Calculated properties

Ca₆ZrS₈ (No. 225) by HSE06 → calculated band gap E_g 3.1 eV
GdRhCl₆ (No. 5) by HSE06 → calculated band gap E_g 3.3 eV
TiNb₂Se₄S₂ (No. 160) by r²SCAN+rVV10 → calculated band gap E_g 0.0 eV
Rb₃TiCl₆ (No. 15) by HSE06 → calculated band gap E_g 2.8 eV
Ba2AgN (Cmcm) by HSE06 → calculated band gap E_g 0.0 eV
CoNb₂O₆ (No. 12) by HSE06 → calculated band gap E_g 4.2 eV
ScHf4Zr4 (I4/mmm) by r²SCAN → calculated band gap E_g 0.0 eV
NaAmIrH6 (F-43m) by HSE06 → calculated band gap E_g 1.2 eV
BaSrMnZn2As2O2 (I4mm) by HSE06 → calculated band gap E_g 0.0 eV
VP₂O₄Cl₇ (No. 2) by HSE06 → calculated band gap E_g 3.2 eV
NiClF3 (P1) by HSE06 → calculated band gap E_g 1.0 eV
YPt₉Ga₂ (No. 123) by r²SCAN → calculated band gap E_g 0.0 eV
Pt2Cm2O7 (Fd-3m) by HSE06 → calculated band gap E_g 2.5 eV
C₁₆H₂₄N₆O₈ (No. 2) by HSE06 → calculated band gap E_g 5.0 eV
Tl₂AgICl₄ (No. 10) by HSE06 → calculated band gap E_g 2.4 eV
Ba₆As₃N (No. 148) by HSE06 → calculated band gap E_g 1.2 eV
Ag₅Cu₃HP₄O₁₆ (No. 15) by HSE06 → calculated band gap E_g 3.0 eV
Tl₂Ag₂ZrS₄ (No. 12) by HSE06 → calculated band gap E_g 1.4 eV
Th₂PuO₆ (No. 164) by HSE06 → calculated band gap E_g 3.0 eV
PuCl₂F₂ (No. 65) by HSE06 → calculated band gap E_g 3.0 eV
Co₂NiPt₃ (No. 65) by HSE06 → calculated band gap E_g 0.0 eV
CePuP₂ (No. 166) by HSE06 → calculated band gap E_g 0.0 eV
Sc(NH₃)(NH₂)F₂ (No. 14) by HSE06 → calculated band gap E_g 6.8 eV
Be₃Mn₄Ge₃O₁₂S (No. 218) by HSE06 → calculated band gap E_g 4.1 eV
La₈IrCu₂ (No. 12) by r²SCAN → calculated band gap E_g 0.0 eV
Na₂TlCaF₈ (No. 47) by HSE06 → calculated band gap E_g 0.0 eV
Ca₂Pd₄SnSb₃ (No. 115) by r²SCAN → calculated band gap E_g 0.0 eV
Tl₄HfS₄ (No. 2) by r²SCAN+rVV10 → calculated band gap E_g 1.8 eV
spinel CuFeRh₄S₈ by HSE06 → calculated band gap E_g 1.3 eV
Li3Np2PuSe6 (C2/m) by HSE06 → calculated band gap E_g 1.3 eV
SrIn₃Ga (No. 107) by r²SCAN → calculated band gap E_g 0.0 eV
InPO₄ (No. 20) by HSE06 → calculated band gap E_g 4.8 eV [measured: InPO4 (Cmcm): band gap 3.8 eV]